{"formula": "NbHf4Mg3N8", "sg": "P-4m2, tetragonal", "xc": "r²SCAN", "shear modulus [GPa]": 176, "Young's modulus [GPa]": 423}
{"formula": "Al6CoGe2", "sg": "P-62m, hexagonal", "xc": "r²SCAN", "shear modulus [GPa]": 57, "Young's modulus [GPa]": 142}